gas-phase reaction Pt(allyl)2 → Pt(allyl) + allyl; ωB97M(2)//PBE0-D3(BJ) (remark: not checked against measurements); bond dissociation enthalpy at 298 K: 420.8 kJ/mol
gas-phase reaction TeCl(NEt2) → TeCl + NEt2; ωB97M-V//PBE0-D3(BJ) (remark: not checked against measurements; spin-orbit coupling is treated only roughly); bond dissociation enthalpy at 298 K: 185.3 kJ/mol; Gibbs energy of reaction at 298 K and 1 bar: 135 kJ/mol; Gibbs energy of reaction at 500 K and 1 bar: 101 kJ/mol; Gibbs energy of reaction at 700 K and 1 bar: 66 kJ/mol
the gas-phase reaction SiMe3(acac) → SiMe2(acac) + Me, acac: acetylacetonato; r²SCAN-D4//PBE0-D3(BJ); bond dissociation enthalpy at 298 K: 152.0 kJ/mol
gas-phase reaction SnCl(NMe2)3 → SnCl(NMe2)2 + NMe2; PBE0-D3(BJ) (remark: not checked against measurements); bond dissociation enthalpy at 298 K: 208.2 kJ/mol; reaction entropy at 298 K and 1 bar: 211 J/(mol K)
gas-phase reaction ZnCl(NiPr2) → ZnCl + NiPr2; r²SCAN-D4//PBE0-D3(BJ) (remark: not checked against measurements); bond dissociation enthalpy at 298 K: 274.5 kJ/mol
gas-phase reaction PtCpMe3 → PtMe3 + Cp; CCSD(T)//PBE0-D3(BJ) (remark: not checked against measurements); bond dissociation enthalpy at 298 K: 322.6 kJ/mol
gas-phase reaction Zr(NMe2)(OMe)3 → Zr(NMe2)(OMe)2 + OMe; PBE0-D3(BJ) (remark: not checked against measurements); bond dissociation enthalpy at 298 K: 445.2 kJ/mol; reaction entropy at 298 K and 1 bar: 164 J/(mol K)
gas-phase reaction PCl2(OtBu) → PCl2 + OtBu; ωB97M-V//PBE0-D3(BJ) (remark: not checked against measurements); bond dissociation enthalpy at 298 K: 361.5 kJ/mol; Gibbs energy of reaction at 298 K and 1 bar: 306 kJ/mol; Gibbs energy of reaction at 500 K and 1 bar: 266 kJ/mol; Gibbs energy of reaction at 700 K and 1 bar: 228 kJ/mol
gas-phase reaction Si(SiH3)(OMe)3 → Si(OMe)3 + SiH3; ωB97M(2)//PBE0-D3(BJ); bond dissociation enthalpy at 298 K: 335.7 kJ/mol
the gas-phase reaction BCl2(hfac) → BCl2 + hfac, hfac: hexafluoroacetylacetonato; ωB97M(2)//PBE0-D3(BJ) (remark: not checked against measurements); bond dissociation enthalpy at 298 K: 540.9 kJ/mol
gas-phase reaction Ru(EtCp)(dmpd) → Ru(EtCp) + dmpd, dmpd: 2,4-dimethylpentadienyl; ωB97M-V//PBE0-D3(BJ) (remark: not checked against measurements; unsure, as CCSD(T) disagrees); bond dissociation enthalpy at 298 K: 505.6 kJ/mol; Gibbs energy of reaction at 298 K and 1 bar: 436 kJ/mol; Gibbs energy of reaction at 500 K and 1 bar: 388 kJ/mol; Gibbs energy of reaction at 700 K and 1 bar: 341 kJ/mol
gas-phase reaction LaCl2(NCO) → LaCl2 + NCO; ωB97M-V//PBE0-D3(BJ) (remark: not checked against measurements); bond dissociation enthalpy at 298 K: 515.4 kJ/mol; Gibbs energy of reaction at 298 K and 1 bar: 472 kJ/mol; Gibbs energy of reaction at 500 K and 1 bar: 440 kJ/mol; Gibbs energy of reaction at 700 K and 1 bar: 407 kJ/mol